First-principles data

sX-LDA run on Pb2 S3 Sn1 (Imm2, No. 44), (010) surface plane, d_slab = 8.8 Å finished: ionization potential (IP) = 4.06 eV
GGA-PBEsol run on Hf1 O4 Zn2 (Pbam, No. 55), (010) surface plane, d_slab = 4.8 Å finished: ionization potential (IP) = 5.96 eV
HSE run on Fe2 O7 P2 (C2/m, No. 12), (010) surface plane, d_slab = 8.0 Å (remark: doubtful: the cells may differ in a second way, such as a distortion that only some of them made, so their differences needn't come from the stated change) finished: ionization potential (IP) = 5.83 eV
GGA-PBEsol run on Ba2 F6 Ni1, (0001) thin film, around 9 Å in thickness, indices relative to the ordered structure's axes, outermost Ba exchanged for Ca finished: ionization potential (IP) = 5.16 eV
GGA-PBEsol run on F4 Mn1 Zn1 (P2₁/c, No. 14), (010) surface plane, d_slab = 7.2 Å (remark: not the ground state) finished: ionization potential (IP) = 5.71 eV
optB86b-vdW run on Th2S2SeH2, As substituting for Se in a sheet, 1 in 4 finished: ionization potential (IP) = 6.93 eV
LDA run on BeZn2SeTe2 (P3m1), (11-20) surface, 10.2 Å film finished: ionization potential (IP) = 5.59 eV
EV93 run on S9 Se1 Sn4 Ti1 (Cm, No. 8), two-dimensional (2D) nanosheet, 2 layers thick finished: ionization potential (IP) = 5.83 eV